Calculated properties

Mg3Sb2 in P-3m1, at 3 GPa; GGA-PBEsol; dilatation ΔV/V: -5.682 %
Ti3Sb in No. 223; PET-OMAD-S (machine-learned potential); formation enthalpy: -0.44 eV per atom
WSiAs in No. 129; PET-MAD-S 1.6 (machine-learned potential); Voigt–Reuss–Hill shear modulus: 83.17 GPa; VRH-averaged elastic modulus E: 214.3 GPa; C11: 220.9 GPa; C12: 153.9 GPa; C13: 109.1 GPa; C33: 341.8 GPa
InPtLi2 in No. 216; GGA-PBEsol; cell volume per atom: 15.6 Å^3/atom
L10 CuNi; MS2 (remark: doubtful); N(E) within ~0.2 eV of EF: 0.971 states/eV per atom
zinc-blende ZnS in F-43m, +2.4% biaxial strain in the (001) plane; DFT-LDA; orientationally averaged effective hole mass (harmonic average): 0.330 m_0; strain energy: 6.502 meV/atom; mean in-plane stress σ∥ (positive = tensile): 2.277 GPa; vs observed: unstrained ZnS (zincblende, F-43m): hole mass = 0.59 m_e (300 K)
Ge2SiC in No. 115, (001) plane strained biaxially by +3%; PET-OMat-S (machine-learned potential); cell volume per atom: 17.4 Å^3/atom
CrB-type NiB, +3% (001) biaxial strain, out-of-plane dimension fixed; GGA-PBEsol; theoretical E_gap: 0.00 eV; vs observed: unstrained NiB (Cmcm): band gap = 0 eV (metallic, no gap)